Calculated properties

compound & symmetry & case & theory & remark & result \\
\hline
Cs2Na4CuAgO4 & Cmmm & - & HSE06 & - & average volume per atom 19 Å³ per atom \\
TaNi2Al & Fm-3m & (110) surface, 6.3 Å film & r2SCAN & - & work function 4.5 eV \\
Al$_5$BN$_3$As$_3$ & No. 156 & N-site O (site 1 of 3), substituted fraction x = 1/12 & SevenNet-l3i5 (machine-learned potential) & doubtful: it relaxed to a cell whose proportions differ from the given one's by over 8% & energy of substitution -1.6 eV \\
Au$_4$InSi & No. 2 & - & HSE03 & - & electronic DOS in a window of about ±0.4 eV centered on the Fermi energy 0.268 states/eV per atom \\
Rb$_3$RhH$_6$ & No. 225 & (110) facet, 12.2 Å thick film & MS0 & - & specific surface energy 0.4 J/m² \\
Fe$_2$TlSnO$_6$ & No. 146 & Sn-site As, substituted fraction x = 1/4 & vdW-DF & - & maximum site-projected spin moment 3.727 μ_B \\
La2Pd6Al & - & (10-10) film, about 10 Å thick (on the ordered crystal's own axes) & mBEEF & - & work function 3.3 eV \\
Ta2CS2 & C2/m & - & vdW-DF-cx & - & calculated energy gap 0.0 eV \\